First-principles data

formula, space group, theory, mean atoms-in-molecules (AIM) charge on Na [e], mean atoms-in-molecules (AIM) charge on Bi [e], mean atoms-in-molecules (AIM) charge on O [e], mean atoms-in-molecules (AIM) charge on Br [e]
Bi3Br2NaO4, Amm2, r2SCAN, 0.89, 1.87, -1.25, -0.75